Calculated properties

Calculations on the surface reaction CH3C(CH2)CH3_ads → CH3C(CH)CH3_ads + H_ads on tetragonal MoSi2(110) terminated by both Mo and Si atoms with harmonic transition-state theory on r²SCAN+rVV10//rev-vdW-DF2 (remark: the same calculation in rev-vdW-DF2 missed its lab check on barriers) yield a log10 of the rate constant of the forward reaction in s⁻¹ at 200 °C of 7.3, a log10 of the rate constant of the forward reaction in s⁻¹ at 300 °C of 8.4, a log10 of the rate constant of the forward reaction in s⁻¹ at 400 °C of 9.2, a lg(k_rev/s⁻¹) at 300 °C, site-normalised, unit coverages of 9.0 and a log10 of the reactive sticking coefficient at 300 °C of 0.0.

Calculations on the reaction Ga* + Cl* + Hdmae(g) → Ga(dmae)* + HCl(g) (dmae = 2-dimethylaminoethoxide) at a top Ga atom (originally bonded to 3 N and 2 Cl) on GaN(0001), with three Cl for every four top Ga atoms (1.05 nm² cell) with r²SCAN+rVV10 (remark: not checked against measurements; the polar slab has an unscreened field) yield a ligand uptake energy (negative = exothermic) of 0.10 eV.

Calculations on an O atom (bonded to 2 In, 1 Ga and 1 Zn; 3.90 Å from the defect) at interstitial H (charge -1; as a hydroxyl; nearest metals In at 2.6 Å, Ga at 2.8 Å, In at 2.9 Å, Ga at 3.0 Å and In at 3.1 Å) in amorphous phase of In-Ga-Zn-O with 2:3:1 cation stoichiometry with HSE06 on r²SCAN geometries (remark: such values missed their lab check; a learned potential made the glass; metals trap two of the electrons, and in HSE06 such forms are almost never as stable as charge +1; includes a lasting rearrangement of the glass) yield a ¹⁷O quadrupole coupling C_Q (eQV_zz/h) of -3.05 MHz.

Calculations on 2H-MoSe2 (space group P63/mmc) with I replacing 1% of the Se atoms (3.2×10²⁰ cm⁻³) (bulk layered crystal, periodic array of neutral dopants, at the undoped r2SCAN+rVV10 lattice, no spin-orbit coupling) with LAK on r²SCAN+rVV10 geometries (remark: not checked against measurements) yield a theoretical undoped host band gap of 1.063 eV.

With r²SCAN, we obtain for a vacancy on the As sublattice at the As core of the vacancy-type Frank partial in gallium arsenide (F-43m) (Burgers vector 1/3⟨111⟩, line along ⟨110⟩, fault plane (111), lowest core structure found, one defect per 16.0 Å of line) (remark: not checked against measurements; includes the potential of a charged line, which depends on the cell) a charge transition level ε(+1/0) at the dislocation core, relative to the bulk VBM of 0.48 eV and a charge transition level ε(0/-1) at the dislocation core, relative to the bulk VBM of 0.71 eV.

With r²SCAN, we obtain for a nearest-neighbor N_{O}–C_{O} pair in beta-gallium oxide (charge +1, at a 3-fold site of O, C1 symmetry, local vibrational mode: the 2nd highest of 2) (remark: its lab check passed, but had no case like this; may lie within the host's longitudinal optical band) an isotopic shift in harmonic frequency on replacing the defect's ¹⁴N with ¹⁵N of -5.6 cm⁻¹.

Calculations on a free-standing rock-salt (Fm-3m) AlN(100) slab with 8 cation layers (2×2 cell, with 2 H2O taken up on each face per 32 Å² cell) with r²SCAN+rVV10 (remark: the same calculation in HSE06 missed its lab check; it may have no barrier to the lower form; sensitive to the arrangement of H; only metastable; the k-mesh can miss a band edge) yield an ionisation energy I from bulk Ev (mean of top and bottom faces) of 1.31 eV.

Calculations on substitutional N on an O site near the amorphous Al2O3/amorphous InGaZnO4 interface (2.5 Å into the amorphous InGaZnO4 from interface 1) with HSE (remark: one site in one model; a metastable level; the glass itself may hold the carrier; includes a wider rearrangement of the stack; this method missed its lab check) yield a +5/+4 trap level above the valence band edge of amorphous InGaZnO4 of 2.26 eV.

Calculations on a C_{i} center in orthorhombic antimony trisulfide (with the pure elements as reservoirs) with HSE (remark: a lower state may be missing; not checked against measurements) yield a formation energy with the Fermi level at midgap of 2.96 eV, a most stable charge state with the Fermi level at midgap of 2 e, a formation energy (charge +4, Fermi level at VBM) of -0.06 eV, a formation energy (charge +2, Fermi level at VBM) of 1.13 eV and a formation energy (charge -2, Fermi level at VBM) of 4.99 eV.

Calculations on Si on Hf's site next to Ti on Hf's site in monoclinic HfO2 (P21/c) (charge -1, spin 1/2, about C1 symmetry, nucleus: Ti with 7 O at 2.01 to 2.33 Å and 1 Si at 2.83 Å, part of the defect and with the most spin) with PBEsol on HSE06 geometries yield an atomic spin population (Voronoi partitioning) of 0.827 electrons.

Calculations on dissociation of adsorbed MoO2I2 into MoO2I* and I* on Si-terminated Mo5Si3(110) with RPBE//rev-vdW-DF2 (remark: this method puts whole depositions too far uphill) yield a ΔEr (each adsorbed species calculated separately) of -0.66 eV.

Calculations on the reaction Si3H8(g) → Si2H5* + SiH3* (dissociative adsorption) at two top atoms that face each other across a trough (bare Si and bare Si) on otherwise H-covered Si(110) (1.25 nm² cell) with rev-vdW-DF2//r²SCAN+rVV10 (remark: r2SCAN+rVV10 missed its lab check on barriers) yield an energy barrier measured from the adsorbed state of 0.47 eV, a TS energy vs. separated reactants of -0.09 eV, an Ea,rev of 2.42 eV and a max(Ej − Ei) over all states i and later states j of the reaction path of 0.47 eV.